Relaxed structures from a DFT study of Ni on Ti's site in SrTiO3 (I4/mcm)

They can include metastable forms, forms that only their symmetry keeps from distorting, and reference structures, such as a clean host or a free molecule. Many lattices were held, and may come from another functional. Learned potentials proposed many of the starting structures, and made any amorphous part.

A supercell with the defect (1 Ni, 78 O, 26 Sr and 25 Ti atoms, charge -1, net moment 3 μB), relaxed in HSE06:
130
Lattice="11.0356 -5.5178 0 8.2767 8.2767 3.913 -2.7588 2.759 11.7386" pbc="T T T"
Sr 10.995 -2.792 1.943
O 8.298 -2.652 1.909
O 5.526 -0.072 1.902
O 11.052 -0.081 1.898
Sr 2.688 -0.004 1.941
O 2.777 2.851 1.903
Sr 8.233 -0.005 1.963
Sr 5.469 2.76 1.964
O 9.608 -4.188 3.844
O 4.098 1.326 3.803
O 9.623 1.325 3.802
O 15.146 1.328 3.813
O 1.345 1.463 3.829
O 6.862 1.455 3.786
O 12.383 1.451 3.784
O 9.632 6.836 3.835
O 6.856 6.958 3.814
Ti 8.211 -2.76 3.938
O 4.233 -1.433 3.933
O 9.749 -1.43 3.92
O 6.985 -1.299 3.919
O 12.509 -1.303 3.919
Ti 5.453 -0.003 3.938
Ti 10.976 -0.004 3.935
Ti 2.705 2.766 3.937
Ti 8.214 2.758 3.937
Ti 13.729 2.764 3.934
O 4.232 4.09 3.919
O 9.742 4.086 3.931
O 15.249 4.097 3.93
O 6.988 4.206 3.915
O 12.503 4.2 3.913
Ti 5.478 5.538 3.937
Ti 10.959 5.532 3.916
O 8.282 -2.818 5.811
O 5.548 0.11 5.81
O 11.067 0.098 5.808
O 2.786 2.697 5.817
O 8.289 2.675 5.811
O 13.809 2.68 5.812
Sr 16.547 2.762 5.847
O 5.544 5.601 5.821
Sr 8.231 5.557 5.846
O 11.081 5.605 5.824
Sr 10.989 -2.77 5.863
Sr 2.701 0.007 5.867
Sr 8.227 0 5.879
Sr 13.758 0.002 5.875
Sr 5.472 2.772 5.877
Sr 10.989 2.771 5.872
Sr 13.751 5.517 5.869
O 8.28 8.213 5.893
O 6.849 -1.428 7.712
O 9.616 -1.297 7.702
O 1.338 4.082 7.716
O 6.86 4.08 7.722
O 12.381 4.075 7.726
O 4.098 4.22 7.718
O 9.618 4.216 7.699
O 15.134 4.219 7.706
Ti 10.972 -0.001 7.846
O 1.476 1.33 7.845
O 6.994 1.327 7.844
O 12.513 1.32 7.834
O 4.232 1.462 7.828
O 9.756 1.457 7.825
O 15.274 1.456 7.826
Ti 13.735 2.755 7.846
Ti 10.97 5.517 7.837
O 9.754 6.966 7.85
Ti 8.215 8.274 7.779
Ti 8.212 -2.758 7.859
Ti 5.453 -0.001 7.851
Ti 2.698 2.76 7.853
Ti 8.213 2.76 7.853
Ti 5.458 5.522 7.854
O 6.985 6.836 7.866
O 8.286 -2.667 9.7
O 5.516 -0.066 9.721
O 11.049 -0.075 9.723
O 13.825 2.843 9.722
O 2.784 2.861 9.727
O 8.314 2.861 9.724
O 5.528 5.438 9.733
O 11.051 5.431 9.73
Sr 2.713 0 9.794
Sr 8.231 -0.022 9.813
Sr -0.06 2.751 9.799
Sr 5.471 2.756 9.797
Sr 10.991 2.758 9.793
Sr 2.713 5.516 9.798
Sr 8.237 5.532 9.784
Sr 13.748 5.517 9.792
Sr 5.486 8.282 9.778
O 8.314 8.362 9.758
O 4.096 1.342 11.635
O 9.619 1.329 11.628
O 1.347 1.452 11.624
O 6.859 1.465 11.615
O 12.379 1.456 11.625
O 4.104 6.844 11.633
O 6.86 6.974 11.63
O 12.374 6.98 11.608
O 15.264 4.083 11.732
O 1.457 4.211 11.742
O 6.991 4.214 11.743
O 12.514 4.211 11.741
O 9.623 6.836 11.652
Ti 8.212 8.282 11.72
O 6.988 9.735 11.738
O 9.732 -1.422 11.753
O 6.946 -1.277 11.753
Ti 5.494 -0.034 11.769
Ti 10.971 -0.025 11.762
Ti 2.714 2.737 11.766
Ti 8.221 2.755 11.765
Ti 13.735 2.758 11.76
O 4.223 4.096 11.759
O 9.752 4.086 11.758
Ti 5.458 5.519 11.768
Ti 10.979 5.517 11.762
O 13.816 2.686 13.637
O 5.551 5.616 13.64
O 11.085 5.608 13.64
O 8.289 8.211 13.648
Sr 10.999 2.758 13.706
Sr 8.232 5.534 13.698
Sr 13.782 5.518 13.728
Sr 5.479 8.305 13.712
Ni 16.51 5.515 15.638
